Calculated properties

amorphous Co58B21Fe15Y6 was studied in r2SCAN (remark: a learned potential made the glass), where its density ρ equals 7.613 g/cm³, its average coordination number equals 11.8, its average bond length d_avg equals 2.468 Å and its E_form equals -0.0241 eV/atom.
amorphous 39.3La2O3–35.4Al2O3–25.3SiO2 (mol%) was studied in a learned potential, where its density ρ equals 4.572 g/cm³, its atomic number density equals 69.00 atoms/nm³ and its average cation CN equals 5.443.
Within r2SCAN+rVV10, amorphous Si83Al17 oxynitride with 5% N (remark: a learned potential made the glass) is found to have a density ρ of 2.421 g/cm³, an elastic modulus of 85.7 GPa, a mean coordination of the cations of 4.01, an average bond length d_avg of 1.650 Å and an E_form of -2.86 eV/atom.
Within r2SCAN with HSE06's shift, amorphous Sb26Ge15Se50Te9 (remark: a learned potential made the glass; this method failed a lab check: Tauc gap, between like materials) is found to have a calculated optical gap E_opt from Tauc extrapolation of 1.29 eV.
amorphous 46.3La2O3–38.9Ta2O5–14.8ZrO2 (mol%) was studied in r2SCAN+rVV10 (remark: a learned potential made the glass), where its density ρ equals 7.144 g/cm³, its elastic modulus equals 94.8 GPa, its mean coordination of the cations equals 6.72, its average bond length d_avg equals 2.293 Å and its E_form equals -3.50 eV/atom.
Within r2SCAN, amorphous Ga25Ge10Se60Te5 (remark: a learned potential made the glass) is found to have a total dielectric constant (electronic + ionic) of 10.7.
Within r2SCAN+rVV10, amorphous 33.3La2O3–50.7TiO2–16ZrO2 (mol%) (remark: a learned potential made the glass) is found to have a density ρ of 5.408 g/cm³, an elastic modulus of 96.5 GPa, a mean coordination of the cations of 6.44, an average bond length d_avg of 2.282 Å and an E_form of -3.62 eV/atom.
amorphous As45Ga15S40 was studied in r2SCAN+D3 (remark: a learned potential made the glass), where its E_form equals -0.209 eV/atom.
amorphous 36Al2O3–32Y2O3–22.2SiO2–9.8La2O3 (mol%) was studied in HSE06 (remark: a learned potential made the glass), where its calculated Eg (with band tails) equals 5.31 eV.
Within r2SCAN with HSE06's shift, amorphous Ga30Ge15Se55 (remark: a learned potential made the glass; this method failed a lab check: Tauc gap, between like materials) is found to have a calculated optical gap E_opt from Tauc extrapolation of 1.45 eV.
amorphous Si21Ag15Te56Se8 was studied in r2SCAN with HSE06's shift (remark: a learned potential made the glass; this method failed a lab check: Tauc gap, between like materials), where its calculated optical gap E_opt from Tauc extrapolation equals 0.608 eV.
Within r2SCAN, amorphous Mo55B40Al5 (remark: a learned potential made the glass) is found to have a density ρ of 8.185 g/cm³, an average coordination number of 11.4, an average bond length d_avg of 2.567 Å and an E_form of -0.107 eV/atom.